Computed values

Within transition-state theory on HSE06-D3(BJ)//r2SCAN+rVV10, the reaction [C4H9S]* + Hf(NMe2)4 → NMe2* + [C4H9S]Hf(NMe2)3 (Hf(NMe2)4 = tetrakis(dimethylamido)hafnium) at a full inhibitor layer of butanethiol (bound by BuSH + OH* → C4H9S* + H2O; 5.2 per nm²), less one molecule per cell, on non-crystalline InGaZnO4 with 6.9 surface OH groups per square nanometer (1.16 nm² cell, gas at 10 Pa) (remark: not checked against measurements; from a constrained structure, not a true saddle; one patch of a glass that a learned potential made; the slab has a lower form; with estimated vibrations) is found to have a log10 of the net rate per site in s⁻¹, ignoring competing reactions (150 °C) of -19.3, a log10 of the net rate per site in s⁻¹, ignoring competing reactions (250 °C) of -16.6 and a log10 of the net rate per site in s⁻¹, ignoring competing reactions (350 °C) of -14.8.
A C atom (in C6H19N2Si, which has no bond to the surface; bonded to 3 H and N; C-N 1.46 Å) of reacted SiMe2(NMe2)2 (turned into C6H19N2Si (with H from the slab, with no bond to the surface)) on Ru(0001) slab with H adatoms in threefold fcc sites at full monolayer coverage (coverage 0.99 per nm²) was studied in r2SCAN ΔSCF on r2SCAN+rVV10 geometries (remark: its lab check passed, but had no case like this; other products may be lower; the hole is probably overscreened in this small cell; a charge-transfer final state, so the main line may lie higher), where its core-level C 1s binding energy (from the Fermi level, calibrated to one measured line) equals 286.62 eV.
Within transition-state theory on ωB97M-V//r2SCAN+rVV10, SiH4 adsorbed on dehydrated surface of amorphous SiO2 bearing strained, exposed Si centers and 1.4 free OH groups per square nanometer (1.45 nm² cell, gas at 10 Pa) (remark: not checked against measurements; one patch of a glass that a learned potential made; the slab has a lower form) is found to have a log10 of the equilibrium fractional coverage by the intact molecule, ignoring reactions (250 °C) of -7.1.
a neutral Ar atom interacting with a neutral Ru atom in vacuum (lowest electronic state found, relative to the separate atoms) was studied in scalar-relativistic Hartree-Fock (remark: not checked against measurements), where its interaction energy (0.25 Å apart) equals 8462.7 eV, its interaction energy (0.3 Å apart) equals 5617.3 eV, its interaction energy (0.35 Å apart) equals 3899.0 eV, its interaction energy (0.4 Å apart) equals 2708.1 eV, its interaction energy (0.45 Å apart) equals 1940.5 eV and its interaction energy (0.5 Å apart) equals 1431.2 eV.
Within ωB97M-V//ωB97X-D3(BJ), gaseous Ta(OMe) (name: methoxotantalum) is found to have a Ta 6s share of the orbital emptied by vertical ionization of 88 %, a share of the orbital emptied by vertical ionization that lies outside the free atoms' occupied shells of 7 % and a root-mean-square radius of the orbital emptied by vertical ionization of 1.9 Å.
An O atom (in C6H15O3Si; bonded to C and Si, and to Si of the surface) of reacted Si(OEt)4 (split into C6H15O3Si (on Si) and C2H5O (on Si)) on pristine p(2×2)-reconstructed Si(100) with buckled dimers (coverage 0.85 per nm²) was studied in r2SCAN on r2SCAN+rVV10 geometries (remark: other products may be lower), where its Bader charge of O (ground state) equals -1.47 e, its Bader charge of O (with the core hole, counting its charge) equals -0.90 e and its adsorbate's gain of Bader electrons with the core hole (which overstates the charge transfer) equals 0.18.
the aqueous cleavage of the Si-N bond of Si(NH2)3-NHSiH3 (a cluster model of silicon nitride) by H2F3⁻ (3 further explicit waters, etchant at 1 mol/L, associative path) was studied in r2SCAN-D4/SMD//B3LYP-D4 (remark: this method missed its lab check), where its Gibbs energy of the product complex relative to the separated reactants (25 °C) equals -80.3 kJ/mol.
PtF* on Si-terminated PtSi(011) (setting with b < a < c) was studied in rev-vdW-DF2 (remark: some starts fell apart, so it may be short-lived), where its shortest bond from adsorbate Pt to surface Si equals 2.29 Å, its shortest bond from adsorbate Pt to surface Pt equals 2.83 Å and its Pt-F bond length within the adsorbate equals 1.94 Å.
The reaction O-H* + WCl5 → O-WCl4* + HCl at a full inhibitor layer of aniline (bound by aniline + OH* → C6H6N* + H2O; 4.5 per nm²) on non-crystalline Al2O3 with 7.2 surface OH groups per square nanometer (1.11 nm² cell) was studied in r2SCAN+rVV10 (remark: not checked against measurements; from a constrained structure, not a true saddle; one patch of a glass that a learned potential made; the slab has a lower form), where its transition-state energy (relative to the separated reactants) equals 2.54 eV, its activation barrier (from the adsorbed state) equals 2.99 eV and its shift of the transition-state energy by the inhibitor (inhibited less uninhibited surface, each at its best site) equals 3.95 eV.
Within PBE0-D3(BJ)//ωB97X-D3(BJ), the gas-phase dissociative ionization e⁻ + TaF5(py) → TaF4(py)⁺ + F + 2 e⁻ (py: pyridine) (remark: not checked against measurements) is found to have a thermochemical threshold energy at 0 K of 12.13 eV.
gaseous Mo(CO)3(CNMe) (name: tricarbonyl(methyl isocyanide)molybdenum) was studied in ωB97M-V without VV10//ωB97X-D3(BJ) (remark: not checked against measurements), where its mean static electronic polarizability equals 19.8 Å³.
N loss from adsorbed CH3N to give CH3* and N* on β-Mo2N(001) with Mo/N termination was studied in harmonic transition-state theory on r2SCAN+rVV10//rev-vdW-DF2 (remark: the same calculation in rev-vdW-DF2 missed its lab check on barriers), where its log10 of the forward rate constant in s⁻¹ (200 °C) equals 2.4, its log10 of the forward rate constant in s⁻¹ (300 °C) equals 4.2, its log10 of the forward rate constant in s⁻¹ (400 °C) equals 5.5 and its log10 of the backward rate constant in s⁻¹ (300 °C, per site at unit coverages) equals -0.2.
gaseous BH2(NEt2) (name: (diethylamino)borane) was studied in ωB97M-V without VV10//ωB97X-D3(BJ), where its dipole moment equals 2.04 D.
Within DFT-HSE06, Na at an interstitial site in cubic aluminium arsenide (with the pure elements as reservoirs) (remark: a lower state may be missing; not checked against measurements) is found to have a formation energy with Fermi level in mid gap of 0.88 eV, a most stable charge with Fermi level in mid gap of 1 e and a formation energy with Fermi level at valence band top (charge +1) of -0.17 eV.
An ordered monolayer of the phosphonic acid C12H11O3P (R-PO(OH)2 → RPO3H* + ½ H2, R = biphenyl-4-yl) on bare W(110) surface (4.72 molecules per nm², 2 per cell) was studied in rev-vdW-DF2 (remark: this kind of calculation missed its lab check; such changes were mostly too negative), where its change in work function on coating equals -2.63 eV.
Within DFT-r2SCAN, a Ga dangling bond back-bonded to three N atoms near the interface of Si3N4 on the polar faces of GaN (0.6 Å into the GaN from interface 1, the Ga face, (0001), of GaN against Si3N4) (remark: one site in one model; the same calculation in HSE06 failed its lab check on Si and SiC) is found to have an effective correlation energy U (charge 0) of 0.62 eV.
Within ωB97M-V/C-PCM//B3LYP-D4 with no outer waters, the reaction [Ge(OH)4] + C2H4O3 ⇌ [Ge(C2H2O3)(OH)2(H2O)] + H2O in aqueous solution (ligand, in any protonation state: glycolate) (remark: not checked against measurements, and ωB97M-V/SMD's mean absolute error on binding constants is 8.1 log units) is found to have a log10 of the equilibrium constant at 25 °C of -1.5.
NH* → H* + N* on Si-terminated CoSi2(111) was studied in r2SCAN+rVV10//rev-vdW-DF2 (remark: the same calculation in rev-vdW-DF2 missed its lab check), where its activation barrier from the adsorbed reactant equals 1.85 eV.
One triplet O2 molecule in amorphous SiC:H with a hydrogen content of 42 at.% (simulation cell Si40C44H60) (at one cell's bottleneck, in a ring of 9 Si and 9 C atoms, centred 1.66 Å from the nearest atom of the undisturbed glass, closest contact O to H 1.87 Å) was studied in transition-state theory on r2SCAN+rVV10 (remark: not checked against measurements; the glass is a bond-switching model; the search can miss sites where the gas takes an electron or reacts; uncertain by an order of magnitude or more; a real film may be far more permeable), where its log10 of the permeability in mol/(m s Pa) (that cell's, dilute gas, 25 °C) equals -41.8, its log10 of the permeability in mol/(m s Pa) (that cell's, dilute gas, 200 °C) equals -32.1 and its log10 of the permeability in mol/(m s Pa) (that cell's, dilute gas, 400 °C) equals -27.2.
Within DFT-r2SCAN, an In atom (with a share of the trapped electrons; neighbours O at 2.07, 2.11 and 2.20 Å; nearest metal Zn at 2.63 Å; 4.41 Å from the defect) at interstitial H (charge -1; as a hydroxyl; nearest metals In at 2.5 Å, Zn at 2.6 Å, Ga at 2.6 Å, In at 2.6 Å and In at 3.0 Å) in a-In–Ga–Zn–O with cation ratio In:Ga:Zn = 2:1:1 (remark: such values missed their lab check, which had only other elements; a learned potential made the glass; it may ionize in a larger cell; metals trap two of the electrons, and in HSE06 such forms are almost never as stable as charge +1; includes a lasting rearrangement of the glass; the sign means little, as η is near 1) is found to have a quadrupole coupling C_Q of ¹¹⁵In of 225 MHz and a field-gradient asymmetry η of 0.99.
single K atom on free-standing ML 1H-TaS2 with one empty S column (where it lands) was studied in rev-vdW-DF2 (remark: the same calculation in r2SCAN+rVV10 missed its lab check), where its distance from the sheet's mid-plane equals 3.31 Å.
Within DFT-r2SCAN, W diffusion via vacancies in niobium subnitride (P-31m, no. 162) (on Nb's site, paired with a vacancy of Nb) (remark: this method missed its lab check) is found to have an activation energy of diffusion at a fixed vacancy concentration of 3.41 eV.
gaseous ZrCpH (name: (cyclopentadienyl)hydridozirconium) was studied in ωB97X-D3(BJ), where its shortest Zr-C distance (center to ligand) equals 2.421 Å, its longest Zr-C distance (center to ligand) equals 2.525 Å, its Zr-H distance (center to ligand) equals 1.938 Å and its Cp-Zr-H angle equals 174 degrees.
the gas-phase dissociative ionization e⁻ + InO(OH) → In(OH)⁺ + O + 2 e⁻ was studied in ωB97M-V//ωB97X-D3(BJ) (remark: not checked against measurements), where its thermochemical threshold energy at 0 K equals 11.33 eV.
The metal atom (of those within 4 Å) whose 1s level changes most at interstitial H (charge +1) in a-InZnO (In:Zn = 1:2) was studied in HSE06 on r2SCAN geometries (remark: such values missed their lab check; a learned potential made the glass; some sites aren't minima in HSE06; some sites include a lasting rearrangement of the glass), where its size of the quadrupole coupling C_Q of ⁶⁷Zn (mean over 4 sites where that is Zn) equals 24.2 MHz, its size of the quadrupole coupling C_Q of ⁶⁷Zn (lowest of 4 sites where that is Zn) equals 16.7 MHz, its size of the quadrupole coupling C_Q of ⁶⁷Zn (highest of 4 sites where that is Zn) equals 34.9 MHz and its scatter (1σ) of the size of the quadrupole coupling C_Q of ⁶⁷Zn (over 4 sites where that is Zn) equals 8.3 MHz.
Within HSE06//r2SCAN+rVV10, the removal of one surface atom as InCl3(g) on initially bare bixbyite In2O3(111), after adsorbing 3.4 HCl per nm² (1.78 nm² cell) (remark: not checked against measurements; an upper bound) is found to have a removal energy (at the easiest site found, with any ligands taken from the surface) of 2.71 eV.
Within ωB97M-V/C-PCM//B3LYP-D4, the aqueous cleavage of the Si-O bond of Si(OSi(OH)3)2(OH)-OSi(OH)3 (a cluster model of SiO2) by HF with H3O⁺ (3 further explicit waters, etchant at 1 mol/L, its parts already together, associative path) (remark: this method missed its lab check; the change with temperature is unreliable) is found to have a log10 of the Eyring rate per bond in s⁻¹ (80 °C, 1 mol/L of preassociated etchant) of 0.6.
heavily Al-doped 4H-SiC (P6_3mc) with 2.78% substitution on the Si sublattice (1.3×10²¹ cm⁻³) (periodic array of neutral dopants, site beside 4 C (hexagonal), at the undoped r2SCAN lattice, site symmetry 3m, no spin-orbit coupling) was studied in LAK on r2SCAN geometries (remark: not checked against measurements; another form is close in energy, and other methods may prefer it), where its shift of the valence band edge on doping (aligned at the host's cores) equals 0.110 eV, its spectral weight kept by the valence band edge equals 89 %, its share of the valence band edge on Al equals 2.6 %, its shift of the conduction band edge on doping (aligned at the host's cores) equals 0.067 eV, its spectral weight kept by the conduction band edge equals 99 % and its share of the conduction band edge on Al equals 0.8 %.
Within ωB97X-D3(BJ), the gas-phase insertion MoH2Cp2 + SiF2 → MoH(SiHF2)Cp2 is found to have a Mo-H distance (reacting bond in the first reactant) of 1.67 Å, a Mo-H Mayer bond order (reacting bond in the first reactant) of 0.84 and a Hirshfeld charge on the Mo in the first reactant of 0.35 e.
Within PBEsol + a Boltzmann size-effect model, fcc calcium metal (averaged over orientations, single crystal with fully diffuse surfaces) is found to have a thin-film resistivity at 295 K (5 nm thick) of 21.8 μΩ cm, a thin-film resistivity at 295 K (10 nm thick) of 16.1 μΩ cm, a thin-film resistivity at 295 K (20 nm thick) of 13.0 μΩ cm and a thin-film resistivity at 295 K (50 nm thick) of 11.1 μΩ cm.
a shorted Hf0.5Zr0.5O2-based FeCAP (Pca21 phase, (001) orientation) with MoSi2(001) electrodes terminated by silicon (8 cation planes thick, ordered alloy, tetragonal MoSi2 strained to fit the film, abrupt single-domain model, polarization counted from cubic fluorite, polarized from bottom to top, with one O moved from the film's outermost layer into the electrode at the top interface, one per 53 Å², neutral cell) was studied in LDA on r2SCAN+rVV10 geometries (remark: not checked against measurements; an unfinished lab check has two electrodes in the wrong order), where its energy to move that O into the electrode equals 3.69 eV.
the third transition state in the aqueous cleavage of the Si-N bond of SiF3-NHSi(OH)3 (a cluster model of silicon nitride) by OH⁻ (3 further explicit waters, etchant at 1 mol/L, associative path; at this point: 2 H transfers) was studied in ωB97M-V/SMD//B3LYP-D4, where its Si-N Wiberg bond order (bond to the leaving group) equals 0.52, its intrinsic atomic orbital charge on the central Si equals 1.92 e and its intrinsic atomic orbital charge on the leaving N equals -1.09 e.